TlICl in I4/mmm was studied in HSE06, where its calculated smallest direct gap equals 2.59 eV, its bandgap calculated with spin–orbit coupling (SOC) equals 2.22 eV and its calculated direct gap Eg,dir with spin-orbit coupling included equals 2.23 eV.